Computed values

free-standing (001) slab of polar orthorhombic (Pca21) Hf0.5Zr0.5O2 with 6 cation layers, polar axis c, Hf and Zr in alternate planes, with 1 H2O taken up on each face and 1 × (H⁺ taken off on the positive face and H⁺ added on the negative face) per 26 Å² cell | LDA on r²SCAN+rVV10 geometries (remark: not checked against measurements; rough, as the bare film leaves this phase) | H2O adsorption energy per cell relative to the bare film (negative = favorable): -4.190 eV
a free-standing (001) film of 2 cation layers cut from polar orthorhombic (Pca21) HfO2, polar axis c, with 1 × (OH⁻ added on the positive face and H⁺ added on the negative face) per 26 Å² cell | LDA on r²SCAN+rVV10 geometries (remark: not checked against measurements; rough, as the bare film leaves this phase) | H2O adsorption energy per pair of charges placed on the faces, relative to the clean slab (negative if exothermic): -1.313 eV
free-standing (011) slab of polar orthorhombic (Pca21) ZrO2 with 6 cation layers, polar axis c, with 3 H2O taken up on each face and 1 × (H⁺ taken off on the positive face and H⁺ added on the negative face) per 38 Å² cell | LDA on r²SCAN+rVV10 geometries (remark: not checked against measurements; rough, as the bare film leaves this phase) | H2O adsorption energy per cell relative to the bare film (negative = favorable): -8.616 eV